First-principles data

C dangling bond on a top-layer C_Si antisite back-bonded to three C atoms near the polar-face SiO₂/4H-SiC interface (model 4), 0.9 Å into the 4H-SiC from interface 1, the Si face, (0001), of 4H-SiC against SiO2, total charge 0, reaction: C-H + H2O → C-OH + H2; HISS (remark: one path at one site in one model; the products have a lower arrangement; not checked against measurements); reverse energy barrier: 2.16 eV; total-energy change from initial to final state: 3.00 eV
single Rh adatom at a B-type step on Rh(111) with Al in every other edge site; transition-state theory on PBEsol (remark: the same calculation in r2SCAN+rVV10 missed its lab check on barriers; the adatom is metastable, as it's lower once it enters or rearranges the surface; the added element's arrangement is assumed; the prefactor is assumed, and may be tenfold off; only a scale, as the barrier is under 3 kT); exchange rate per path for step descent at 250 °C: 1.1e+11 s⁻¹; exchange rate per path for step descent at 400 °C: 2.2e+11 s⁻¹
Zn at the (10-12)[1-210] symmetric tilt grain boundary in hcp Ru, one solute atom per 0.69 nm²; RPBE (remark: the same calculation in r2SCAN missed its lab check); segregation energy at the preferred site with respect to the substitutional position in bulk Ru (negative = exothermic): -0.48 eV
the C54 TiSi2(001) / 6.8 S atoms per nm² / C54 TiSi2(001) junction, listed from the bottom up, close-packed rows parallel, with a the shortest axis and c the longest; PBEsol + Landauer transport (remark: the same calculation in r2SCAN missed its lab check on sharp joins of pure metals; an idealized interface; a lower structure may exist); ASR (area-specific resistance): 2.48 fΩ m²; mean electron reflection probability: 57.2 %; Landauer conductance per unit area: 0.2303 ×10¹⁵ S/m²
free pair of neutral palladium and indium atoms, lowest-energy state found, classical scattering from the repulsive branch, as a function of c.m. collision energy; scalar-relativistic LDA (remark: not checked against measurements); σMT(E = 100 eV): 5.24 Å²; σMT(E = 300 eV): 3.40 Å²; σMT(E = 1000 eV): 1.90 Å²; σMT(E = 3000 eV): 1.05 Å²
a-InGaZnO₄ (6.9 OH/nm²), Cl atom (bonded to Hf; accepting an H bond from O; Cl-Hf 2.43 Å) of intact adsorbed HfCl4, adsorbed at an areal density of 0.86/nm²; PBEsol ΔSCF on r2SCAN+rVV10 geometries (remark: its lab check passed, but had no case like this; one small patch, and a learned potential made the glass; the surface is metastable, as it has a lower form; a bond of the surface opens); Cl 2p3/2 core ionization energy (relative to the vacuum level of the surface with no adsorbate, calibrated using one experimental peak): 202.45 eV
dissociation of WH₂F₄⁻ into WHF₄ and H⁻ in the gas phase; ωB97M-V//ωB97X-D3(BJ) (remark: not checked against measurements); dissociation energy at 0 K: 3.90 eV
C (space group Fd3̄m, #227), point defect Y_{C}, q = -1; PBEsol (remark: from a small supercell, whose images affect the defect strongly); Y self-force constant (same in all directions): 33.3 eV/Å²
clean alpha-Al₂O₃ (0001), ordered monolayer of the amine C4H11N (R-NH2 → RNH2*, R = butyl); rev-vdW-DF2 (remark: not checked against measurements; a small difference, which magnifies errors); incremental reaction energy per added molecule (2.56 → 3.41 nm⁻², negative if exothermic): -1.5 eV; incremental reaction energy per added molecule (3.41 → 5.11 nm⁻², negative if exothermic): -1.1 eV
Ag(111) with 0.9 Cl/nm² on the terrace, etch step *AgCl + *Cl → AgCl2(g) (the Ag is an adatom, and takes Cl from the terrace), cell area 1.15 nm²; r2SCAN+rVV10 (remark: the saddle may be that of another motion); zero-point energy correction to the barrier height: -0.01 eV
Ca₅Pt₂ (space group C2/c, #15), structure optimized with r2SCAN, axes chosen so that a > c > b; HSE06 + Boltzmann transport with a constant relaxation time (remark: the same calculation in r2SCAN missed its lab check on Hall coefficients for a constant mean free path); direction-averaged initial slope dρ_H/dB of the ordinary Hall resistivity at 295 K (negative if electron-like): -2.71 ×10⁻¹⁰ m³/C
otherwise clean Si(001)-(2×1) surface, band of the wag of SiH2 bonded to two Si (one mode per cell) at the reacting site before the step SiH2* → Si* + H2(g) (bridging the two atoms of one dimer (Si and Si)), simulation cell of 2.4 nm²; PBEsol; ν̃_harm: 528 cm^-1
monoclinic polymorph of HfO₂ (space group P21/c), lattice-matched to the polar phase's (011) plane under -1% biaxial strain, in its own preferred orientation by energy; r2SCAN+rVV10; average Z*_Born(Hf): 5.17 e; average Z*_Born(O): -2.58 e
4H-SiC, point defect Ga_{C}, 4H structure, defect on C_h with net charge +1 and 2 unpaired electrons; r²SCAN; Ga self-force constant along the softest principal axis: 14.9 eV/Å²; on-site force constant of Ga along the intermediate principal axis: 14.9 eV/Å²; on-site spring constant k_max of gallium in the direction of greatest stiffness: 24.0 eV/Å²
the gas-phase reaction [TaH5]2 → 2 TaH5; a collision-limit estimate on CCSD(T)//PBE0-D3(BJ) (remark: not checked against measurements); upper-bound log10 k(p→∞) at 200 °C, with k in s⁻¹: -15.6; upper-bound log10 k(p→∞) at 300 °C, with k in s⁻¹: -9.7; upper-bound log10 k(p→∞) at 400 °C, with k in s⁻¹: -5.5
the reaction Rh(acac)(CO)2* + H* → Rh(CO)2* + Hacac* on Si-terminated MnP-type RhSi(011) (axes b < a < c), Hacac: acetylacetone (enol), acac: acetylacetonate; optB88-vdW//rev-vdW-DF2 (remark: the same calculation in rev-vdW-DF2 missed its lab check; only an estimate, as no saddle converged); Ea relative to separately adsorbed reactants: 0.83 eV
gaseous Ru(C10H18N2P)2(nbd) (C10H18N2P has SMILES CC(C)(C)c1n[n-]c(C(C)(C)C)p1), from the crystal with space group P-1, 2 formula units per primitive cell, an ordered model of a disordered crystal; r2SCAN on an unrelaxed geometry taken from a crystal; energy of the S = 1 state relative to the S = 0 state: 153 kJ/mol
van der Waals heterostructure of monolayer GaSe on polar monolayer Ga₂Se₃ (α-In₂Se₃ structure), cells: 1×1 on 1×1, strained to fit: polar layer, polar-layer dipole: away from GaSe, contact side: sixfold (CN = 6); r2SCAN+rVV10 (remark: not checked against measurements); calculated energy band gap: 1.12 eV
electron-induced heterolytic cleavage BH(OH₂) → B(OH₂)⁺ + H⁻ in the gas phase; CCSD(T)//ωB97X-D3(BJ) (remark: not checked against measurements; a structure keeps a stray imaginary mode; the neutral has a lower form); thermochemical reaction threshold ΔE(0 K): 9.01 eV
asymmetric CSL boundary of fcc Cu with an H interstitial, Σ75, 52.2°, (3 4̄ 0)/(2 1̄1 10), site 48 of 151, sorted from most to least stable with an ML potential, 1.04 solute atoms nm⁻²; r²SCAN; shortest H–Cu interatomic distance: 1.78 Å; q_Bader(H solute): -0.28 e; volume of the Voronoi polyhedron around the H solute: 6.2 Å3
amorphous indium zinc oxide with an atomic In:Zn ratio of 2:1, In atom (bonded to 5 O at 2.07 to 2.20 Å), no defects, quench #1; LAK on r2SCAN geometries (remark: such values missed their lab check, which had only other elements; a learned potential made the glass); ¹¹⁵In quadrupolar coupling constant C_Q: 139 MHz
gas-phase reaction TiCp(NMe2)3 + HF → TiF(NMe2)3 + CpH; ωB97M(2)//PBE0-D3(BJ) (remark: not checked against measurements; the barrier from the reactants' complex may be much higher); enthalpy of activation, ΔH‡, at T = 298 K for a single step, with separated reactants as the zero of enthalpy: 53.2 kJ mol⁻¹
MFM capacitor at 0 V (ferroelectric: tetragonal P4mm PbTiO₃ (001), both electrodes: Pt (001)), 17 cation planes thick, ending in TiO2, fcc Pt strained to fit the film, abrupt single-domain model, with Nb in place of all the outermost cations at its top interface; PBEsol on r2SCAN+rVV10 geometries (remark: not checked against measurements; a band edge may be pinned at the Fermi level); ΦBn(P↑) − ΦBn(P↓), averaged over both interfaces: 0.30 eV
gas-phase dissociative ionization e⁻ + FeCp(SiH3)(CO) → Fe(SiH3)(CO)⁺ + Cp + 2 e⁻; r2SCAN-D4//ωB97X-D3(BJ) (remark: not checked against measurements; a ground state's spin is unsure); thermochemical reaction threshold ΔE(0 K): 11.15 eV
gaseous BBr3(CO)⁺, doublet, cation of: tribromo(carbonyl)boron; ωB97X-D3(BJ); shortest B–Br bond length (central atom to ligand): 1.900 Å; longest center-to-ligand B–Br distance: 2.004 Å; d(B–C): 1.627 Å; smallest bromine–boron–bromine angle: 88 deg; largest ∠Br–B–Br: 122 deg; θ_Br-B-C: 108 deg
amorphous multicomponent oxide with In, Ga and Zn cations in a mole ratio of 1:2:1, O atom (bonded to 1 In and 2 Ga; 2.68 Å from the defect) at interstitial H (charge +1; as a hydroxyl; nearest metals Zn at 2.4 Å, In at 2.6 Å, In at 2.6 Å, Ga at 2.9 Å and Ga at 3.0 Å); r²SCAN (remark: not checked against measurements; a learned potential made the glass; without the cell's charged background, about 0.2 eV higher per unit of positive charge; with the core hole its sign may differ); O 1s binding energy shift in the initial-state approximation, relative to the O mean in the pristine film: 0.43 eV; initial-state O 1s core-level shift (CLS) from the same atom's binding energy in the pristine structure: 0.10 eV
LiSrGe₂ (space group Pnma, #62), r2SCAN-relaxed structure, b < a < c; HSE06; Fermi velocity averaged over the Fermi surface: 7.12 ×10⁵ m/s
uncovered, distorted (100) face of TaN in its cubic phase, Cl atom (bonded to Ta of the surface) of reacted ClF3 (split into Cl (on Ta) and 3 × F (on Ta)), adsorbed at an areal density of 0.65/nm²; r2SCAN on r2SCAN+rVV10 geometries (remark: the thin slab distorts; the surface is metastable, as it has a lower form; other products may be lower); Cl Bader charge (ground state): -0.64 e; Cl Bader charge (core-hole state, incl. hole charge): 0.00 e; ΔN_Bader of the adsorbate (core-hole state minus ground state, overestimates charge transfer): 0.39
gas-phase dissociation GaMe2(SH) → GaMe(SH) + CH3; CCSD(T)//ωB97X-D3(BJ) (remark: not checked against measurements); bond dissociation energy D_0: 3.22 eV
gas-phase dissociative electron attachment e⁻ + MoO2MeCl → Mo(O)MeCl⁻ + O; PBE0-D3(BJ)//ωB97X-D3(BJ) (remark: not checked against measurements); thermochemical reaction threshold ΔE(0 K): 4.79 eV
initially bare anatase TiO2(101), after adsorbing 7.8 HBr per nm², removal of one surface atom as H2O(g), 1.16 nm² cell; rev-vdW-DF2//r2SCAN+rVV10 (remark: not checked against measurements; a rebuilt layer, which a real surface needn't reach; an upper bound); E_removal (easiest site found, any ligands from the surface): 0.67 eV
gaseous V(nPr)4; PBE0-D3(BJ); central-atom-to-ligand V-C distance: 2.010 Å; IAO atomic charge at the V centre: 1.29 e; atoms-in-molecules (AIM) charge of the central V atom: 1.70 e